| Formula | Symmetry | Case | Method | Remark | Result |
|---|---|---|---|---|---|
| the aqueous cleavage of the Si-Si bond of Si(SiH3)(OH)2-SiH3 (a cluster model of silicon) by HF2⁻ | - | 4 further explicit waters, etchant at 1 mol/L, associative path | r²SCAN-D4/SMD//B3LYP-D4 | this method missed its lab check | Gibbs energy of the reactant complex relative to the separated reactants (25 °C) 3.5 kJ/mol; Gibbs energy of the first transition state relative to the separated reactants (Si-F forms and H transfer, 25 °C) 38.4 kJ/mol; Gibbs energy of the first intermediate relative to the separated reactants (adduct, 25 °C) 23.0 kJ/mol; Gibbs energy of the second transition state relative to the separated reactants (2 H transfers, 25 °C) 31.2 kJ/mol; Gibbs energy of the second intermediate relative to the separated reactants (adduct, 25 °C) 30.0 kJ/mol; Gibbs energy of the third transition state relative to the separated reactants (Si-Si breaks, 25 °C) 45.2 kJ/mol |
| clean Cu(111) | - | intact adsorbed SiH2(NEt2)2, adsorbed at an areal density of 0.67/nm² | r²SCAN on r²SCAN+rVV10 geometries | - | work function with the adsorbate 3.77 eV |
| a 5-atom Al cluster on hydroxylated monoclinic HfO2(-111), with 2.3 terminal OH and 2.3 bridging OH per nm² | - | lowest flat-lying form | r²SCAN+rVV10 | - | shortest Al-Al distance within the cluster 2.50 Å; shortest distance to a surface O atom 1.91 Å; net Hirshfeld spin moment on the cluster 0.4 μB; adhesion energy against the free cluster frozen in this shape (positive if bound) 4.86 eV |
| bare Mo(110) | - | band of the wag of CH2 bonded to two Mo and O (one mode per cell) at the reacting site after the step OMe* → H2C=O* + H* (earlier: OMe is adsorbed alone), 1.1 nm² cell | DFT (PBEsol) | such values missed their lab check in r2SCAN+rVV10; the product may have lower forms | harmonic wavenumber 1140 cm-1 |
| wurtzite AlN | - | Au interstitial defect (Auᵢ), defect charge +1, conc. 1E20 cm-3, w/o free-carrier scattering, directional avg. | r²SCAN + T-matrix and Boltzmann transport | this method missed its lab check on dopants that give free carriers; the defect's scattering is probably a little low; rough, as an atom is too loosely held to be harmonic | lattice thermal conductivity at 300 K (with only the defect's force-constant change, as if it had no mass) 126 W/(m K) |
| hexagonal La₂O₃ | - | F–Zr defect pair (F_O–Zr_La), charge +1, spin 1/2, on the O site with 6 La at a mean 2.73 Å, about C1 symmetry, nucleus: F with 5 La at 2.62 to 2.92 Å and 2 O at 2.95 to 3.00 Å, part of the defect, 3.32 Å from the atom with the most spin | HSE06 hybrid DFT | in a test radical the isotropic part was over 25% off the all-electron value | principal ¹⁹F hyperfine value (smallest in size) 9.52 MHz; principal ¹⁹F hyperfine value (middle in size) 9.66 MHz; principal ¹⁹F hyperfine value (largest in size) 16.0 MHz; core-polarization part of the isotropic ¹⁹F hyperfine coupling -0.82 MHz |
| CoAl | Pm3̄m, no. 221 | He at a vacancy trap on the Al sublattice | PBEsol on rescaled r²SCAN geometries | not checked against measurements; run without spin, though r2SCAN would give the crystal moments | log10 of the vacancies per host atom needed to trap half of the He (100 °C) -46.0; log10 of the vacancies per host atom needed to trap half of the He (400 °C) -25.5; log10 of the vacancies per host atom needed to trap half of the He (800 °C) -15.9 |
| GeSe (amorphous) | - | reaction Ge-Ge + HF → Ge-F + H-Ge of one molecule with one Ge-Ge bond, for a typical Ge–Ge bond of 2.53 Å, with 2 Se and 2 Ge neighbors on the attacked atom and 2 Se and 2 Ge on the leaving atom, whose other bonds make angles of 95°, 108° and 139° with this bond | rev-vdW-DF2 on r²SCAN+rVV10 geometries | the same calculation in r2SCAN+rVV10 missed its lab check on reaction energies; a learned potential made the glass; other bonds change too | reaction energy (from the free gas and the empty glass, negative if favourable) 0.25 eV |
| anatase (TiO₂) | - | Pd atom occupying a Ti lattice site (Pd_Ti) | HSE06 hybrid DFT | - | zero phonon line (hole capture at charge -1) 2.44 eV; relaxation energy (hole capture at charge -1) 0.93 eV; mean phonon energy (hole capture at charge -1) 84 meV; lower bound on the Huang Rhys factor (hole capture at charge -1) 11.1; classical barrier to nonradiative capture (hole capture at charge -1) 0.61 eV; emission peak if radiative (hole capture at charge -1) 1.51 eV |
| a-InGaZnO (In:Ga:Zn = 3:1:1) | - | O atom (bonded to 2 In, 1 Ga and 1 Zn; 3.00 Å from the defect) at interstitial H (charge +1; as a hydroxyl; nearest metals In at 2.6 Å, Ga at 2.7 Å, In at 2.7 Å, In at 2.9 Å and In at 3.0 Å) | HSE06 on r²SCAN geometries | such values missed their lab check; a learned potential made the glass | quadrupole coupling C_Q of ¹⁷O -2.18 MHz |
| Rh in place of one Ti atom 2.8 Å below the Si/Ti-terminated C54-TiSi2(131) surface | - | axes a < b < c | RPBE on rescaled rev-vdW-DF2 geometries | the same calculation in rev-vdW-DF2 missed its lab check on pure metals | substitution energy (Rh taken from solid Rh, Ti returned to solid Ti) 0.53 eV; segregation energy (from the like site 4.6 Å deep, negative if this site is favored) 0.25 eV |
| the reaction Al(CH3CH(CH2)CH3)2(N(CH3)2)* → Al(CH3CH(CH2)CH3)2* + N(CH3)2* on Al-terminated D023-ZrAl3(110) | - | - | RPBE//rev-vdW-DF2 | - | activation barrier from the adsorbed reactant 0.50 eV; energy of the transition state relative to the gas-phase reactant 0.12 eV |
| the reaction Co(CH3C(O)CC(CH3)O)(acac)2* → Co(acac)2* + CH3C(O)CC(CH3)O* on Co/Si-terminated CoSi2(110) | - | acac: acetylacetonate | r²SCAN+rVV10//rev-vdW-DF2 | the same calculation in rev-vdW-DF2 missed its lab check; the barrier may be too low, as DFT didn't follow the whole path; the saddle is mainly another motion than the bond's breaking | activation barrier from the adsorbed reactant 0.15 eV |
| one O2 molecule on free-standing graphene with a divacancy | - | - | r²SCAN+rVV10 | r2SCAN+rVV10 missed its lab check on the few such cases measured; bonds of the sheet break open; one such state, which may not be the lowest | energy relative to the free gas (dissociated and chemisorbed) -8.22 eV |
| oxygen vacancy in amorphous In–Al–O (In:Al = 2:1) | - | sample of 10 electron-trapping sites, Fermi energy at the conduction band edge | r2SCAN meta-GGA | a learned potential made the glass; not checked against measurements | share of sites whose stable charge is +2 90 %; share of sites whose stable charge is 0 10 % |
| CF₂ on a Ge(100)-(2×1) slab whose dimers each hold one SH and one H, with all SH on the same side of the row | - | coverage 0.78 per nm², reacted: CHF2 (with H from the surface, on Ge) | rev-vdW-DF2//r²SCAN+rVV10 | not checked against measurements; other products may be lower | reactive adsorption energy from the gas (negative if exothermic) -2.60 eV |
| vacancy-compensated La-doped ZrO₂ (monoclinic, P21/c) with 6.25% La on cation sites and 1.56% vacancies on O sites | - | epitaxial constraint: polar phase (111), biaxial strain +2%, orientation of lowest energy for this phase, 1 SQS, Zr₃₀La₂O₆₃ | DFT-LDA | not checked against measurements | energy relative to the polar Pca21 film -3.1 meV per formula unit |
| α-cristobalite SiO₂(101) surface with 4.9 single silanol groups per nm² | - | band of the antisymmetric Si-O stretch of O bonded to two Si (one mode per cell) at the reacting site before the step O-SiMe3* + [AlMe2(OiPr)]2 → O-Al2Me3(OiPr)2* + SiMe4 (earlier: SiMe3(NMe2) binds at O-H and loses NMe2 as HNMe2), in-plane cell area of 1.6 nm² | DFT (PBEsol) | such values missed their lab check in r2SCAN+rVV10 | harmonic wavenumber 1056 cm-1 |
| amorphous In2O3 | - | O vacancy holding one H (charge -1; with two electrons trapped on metals) | r2SCAN meta-GGA | not checked against measurements; a learned potential made the glass; with the core hole its sign may differ; most sites may ionize in a larger cell; some sites aren't minima in HSE06; some sites include a lasting rearrangement of the glass; most sites are probably less stable than at charge +1 | scatter (1σ) of the initial-state O 1s binding-energy shift (among 9 sites, each averaged over the O within 4 Å of the defect, relative to the same atoms without it) 0.05 eV |
| α-Al2O3 | R-3c | vanadium (V, which isn't a vacancy) on Al's site, charge 0, spin 1, about C3 symmetry, nucleus: O with 3 Al at 1.84 to 1.97 Å and 1 V at 1.95 Å, 1.95 Å from the atom with the most spin, mean of 3 alike | HSE06 hybrid DFT | - | isotropic ¹⁷O hyperfine coupling a 3.34 MHz; axial ¹⁷O hyperfine coupling b (A∥ = a + 2b) -1.29 MHz; quadrupole coupling eQVzz/h of ¹⁷O 2.03 MHz; field-gradient asymmetry η 0.68; net spin on the atom (in its Voronoi cell) 0.031 electrons; net s spin on the atom (in its PAW sphere) -0.001 electrons |
| Sr/Hf co-doped BaTiO₃ perovskite (1 Sr replacing Ba and 1 Hf replacing Ti per 8 f.u.) | - | one quasi-random supercell, stress: none, space group: R3m, pseudocubic axes: a ≤ b ≤ c | r²SCAN+rVV10 | not checked against measurements; includes local shifts around the defects | mean polar displacement of Ti along a 0.100 Å; mean polar displacement of Ti along b 0.100 Å; mean polar displacement of Ti along c 0.100 Å |
| heavily beryllium-doped BAs (F-43m, 1.1×10²¹ dopant atoms/cm³ on 3.12% of the boron sites) | - | neutral dopants in a periodic supercell, undoped r2SCAN lattice parameters, without SOC | r2SCAN meta-GGA | not checked against measurements | Fermi level below the valence band edge (undoped host with as many holes in jellium) 0.390 eV |
| HfSi₂ | Cmcm, no. 63 | freestanding 0.41-nm-diameter nanowire oriented along the [001] direction, 3 atoms/cell, cell formula HfSi₂ | r2SCAN meta-GGA | not checked against measurements; magnetic here, unlike the bulk, perhaps spuriously | excess energy over the bulk crystal (0 K) 2.283 eV/atom; excess energy per nominal surface area (0 K) 2.33 J/m² |
| single Ca atom on free-standing ML 1T-HfS₂ with a top-bottom S vacancy pair at the shortest possible separation | - | at the saddle point for penetration through the sheet | r²SCAN+rVV10 | the spin state depends on the k-mesh | Hirshfeld moment of Ca 0.02 μB; net spin moment 2 μB |